Simulation summary

Calculations on Li2Ga2SeS3 (C2) with DFT-HSE06 yield a computed bandgap of 3.96 eV.

Calculations on the (100) surface of Cu5Ge (Cmmm) (7.3 Å film) with DFT-HSE06 yield a computed bandgap of 0.00 eV.

With DFT-HSE06, we obtain for the (11-20) surface of CuHfNS (R-3m) (3.6 Å film) a computed bandgap of 1.90 eV.

Calculations on YSc5Ga2O2 (Amm2) with HSEsol+SOC yield a computed bandgap of 0.00 eV.

With HSEsol, we obtain for the (100) surface of Ba2CdSb2 (Cmc21) (9.7 Å film) a computed bandgap of 1.07 eV.

With DFT-HSE06, we obtain for a (110) slab of MgMnRhPt (about 9 Å thick) a computed bandgap of 0.00 eV.

With HSE12, we obtain for the (100) surface of WRu3 (I4/mmm) (3.8 Å film) a computed bandgap of 0.00 eV.

Calculations on the (100) surface of In2Ga3P4As (Imm2) (6.0 Å film) with DFT-r2SCAN yield a computed bandgap of 0.49 eV.